{"compound": "La₂PtAg", "space_group": "P2₁/m", "method": "DFT (r2SCAN)", "elastic stiffness constant C11 [GPa]": 79.3, "elastic stiffness constant C12 [GPa]": 66.9, "elastic stiffness constant C13 [GPa]": 51.8, "elastic stiffness constant C22 [GPa]": 90.6, "elastic stiffness constant C23 [GPa]": 62.3, "elastic stiffness constant C33 [GPa]": 77.6}